Compound	Symmetry	Theory	Result
Ba2Pt4InGa3	#115	r²SCAN	states at the Fermi level 0.48 per eV per atom
Ti2VGa	P4/mmm	r²SCAN	states at the Fermi level 1.08 per eV per atom
C4H4N2	P21/c	r2SCAN+rVV10	electron effective mass 6.10 electron masses
ScNbB3	#63	r²SCAN	reflectance (450 nm) 45 %; reflectance (550 nm) 46 %; reflectance (633 nm) 46 %; reflectance (650 nm) 46 %
Rb2B2S7	C2/c	r2SCAN+rVV10	mean Bader charge (Rb) 0.84 e; mean Bader charge (B) 1.66 e; mean Bader charge (S) -0.71 e
Zr5Fe2	#15	r²SCAN	shear modulus 30.8 GPa; Young's modulus 83.4 GPa; Poisson ratio 0.35; density 6.79 g/cm³; hydrostatic bulk modulus 94.4 GPa; universal anisotropy index 0.15
ThMgSn	#139	r²SCAN	mean Bader basin volume (Th) 28.9 Å³; mean Bader basin volume (Mg) 10.4 Å³; mean Bader basin volume (Sn) 42.3 Å³
Mn3Ni7Ge2	#139	r²SCAN	colour CIELAB (L*) 80; colour CIELAB (a*) -1; colour CIELAB (b*) 2; colour CIELAB (C*) 2